{"compound": "Sm10Te19", "space_group": "P42/n", "system": "(001) surface", "method": "the study of adsorption in HSE06 (starting from r2SCAN+rVV10's structures)", "adsorption energy E_ads of O at the HSE06 level [eV]": 0.61, "adsorption energy E_ads of S at the HSE06 level [eV]": -0.27, "difference in adsorption energies (O minus S) at the HSE06 level [eV]": 0.88}